Simulation summary

With PBEsol, we obtain for the (100) orthorhombic CsO3Cl surface [Pmn2_1] (13.1 Å film) (remark: doubtful: it includes the strain energy of another functional's geometry) a surface energy per unit area of 0.1 J/m^2.
Calculations on the (110) surface of TiNb [I41/amd] (9.1 Å film) with PBE (remark: doubtful: it includes the strain energy of another functional's geometry) yield a surface energy per unit area of 2.0 J/m^2.
Calculations on the (11-20) surface of L11 CoPt [R-3m] (9.3 Å film) with LDA (remark: doubtful: it includes the strain energy of another functional's geometry) yield a surface energy per unit area of 2.8 J/m^2.
With PBEsol, we obtain for the (010) monoclinic Al2GeSiO7 surface [Cm] (7.9 Å film) a surface energy per unit area of 1.7 J/m^2.
With LDA, we obtain for the (100) orthorhombic Co2C surface [Pnnm] (6.5 Å film) (remark: doubtful: it includes the strain energy of another functional's geometry) a surface energy per unit area of 3.0 J/m^2.
Calculations on the (10-10) rhombohedral AuMg5 surface [R32] (9.3 Å film) with LDA (remark: doubtful: it includes the strain energy of another functional's geometry) yield a surface energy per unit area of 0.9 J/m^2.
With r2SCAN, we obtain for the (100) tetragonal Al4CuRu surface [I422] (5.9 Å film) a surface energy per unit area of 1.8 J/m^2.
With r2SCAN, we obtain for the (010) surface of TaNbAsP [Imm2] (5.1 Å film) (remark: doubtful: it includes the strain energy of another functional's geometry) a surface energy per unit area of 2.7 J/m^2.